Simulation summary

Formula; System; Theory; Remark; Thermodynamic transition level ε(+2/0) relative to the 4H-SiC valence band maximum [eV]; +2/0 transition level below the CBM of 4H-SiC [eV]; Thermodynamic transition level ε(+2/0) relative to the valence band maximum of amorphous SiO2 [eV]; E_CBM(a-SiO2) − ε(+2/0) [eV]
O vacancy near the SiO2/4H-SiC(11-20) interface; 2.2 Å into the amorphous SiO2 from interface 2, at a site bonded to 2 Si; hybrid DFT (HSE06); "one site in one model; one charge is only metastable; not converged with the cell's size; this method missed its lab check"; -0.35; 3.48; 1.81; 5.66